First-principles data

Q: What does DFT-r2SCAN give for sulfur-doped R3m InGaZnO$_4$ with a dopant concentration of 3.1×10²¹ cm⁻³ (6.25% of the oxygen sites) (crystal with Ga and Zn in separate layers, periodic array of neutral dopants, site beside 1 Ga and 3 Zn, at the undoped r2SCAN lattice, site symmetry 3m, no spin-orbit coupling) (remark: not checked against measurements; another form is close in energy, and other methods may prefer it)?
A: The mean energy of the S p level in the valence band (above the valence band edge) is -0.26 eV, the bottom of the S p level in the valence band (above the valence band edge) is -0.58 eV, the top of the S p level in the valence band (above the valence band edge) is 0.01 eV, the filling of the S p level in the valence band is 100 % and the share on S of the S p level in the valence band is 28 %.